DFT results

DFT-PBE gives orthorhombic niobium molybdenum silicide (NbMoSi₄) (space group Cmme) a mean atomic volume of 14 A^3/atom.